Calculated properties

Within r2SCAN, the (110) facet of CaIrCu (Imma, orthorhombic) is found to have a work function φ of 3.36 eV.
Within r2SCAN, the (111) facet of Y5Si6 (Cmmm, orthorhombic) is found to have a work function φ of 3.65 eV.
The (231) facet of FeNi4 (I4/m, tetragonal) was studied in r2SCAN, where its work function φ equals 4.52 eV. In the lab, FeNi4 (Fm-3m) shows a work function of 5 eV.
The (11-20) facet of U2Al (P6/mmm, hexagonal) was studied in r2SCAN, where its work function φ equals 3.86 eV.
Within r2SCAN, the (211) facet of Hf2OsRh (Fm-3m, cubic) is found to have a work function φ of 3.76 eV.
The (01-12) facet of RbPdCd3 (R-3m, rhombohedral) was studied in r2SCAN+rVV10, where its work function φ equals 2.80 eV.
The (211) facet of δ-NiIn (NSP calculation) was studied in r2SCAN, where its work function φ equals 4.48 eV.
The (101) facet of Tb5Se6 (C2/m, monoclinic) was studied in r2SCAN+rVV10, where its work function φ equals 2.96 eV.
The (103) facet of CsCu4Se3 (P4/mmm, tetragonal) was studied in r2SCAN, where its work function φ equals 3.76 eV.
The (100) facet of SrMnN2 (P21/c, monoclinic) was studied in r2SCAN, where its work function φ equals 2.12 eV.
Within r2SCAN, the (121) facet of La3Pd4Zn4 (Immm, orthorhombic) is found to have a work function φ of 3.50 eV.
The (112) facet of ScFeGa5 (P4/mmm, tetragonal) was studied in r2SCAN, where its work function φ equals 4.40 eV.
Within r2SCAN, the (011) facet of ordered NiGe0.5Si0.5 (P21/m, monoclinic) (NSP calculation) is found to have a work function φ of 4.76 eV.
Within r2SCAN, the (010) facet of Sr3Ag2In3 (Cmcm, orthorhombic) is found to have a work function φ of 2.42 eV.
The (150) facet of La3ZnO (Cmcm, orthorhombic) was studied in r2SCAN+rVV10, where its work function φ equals 2.82 eV.
Within r2SCAN, the (10-11) facet of PdPtBi2 (P-3m1, trigonal) is found to have a work function φ of 4.17 eV.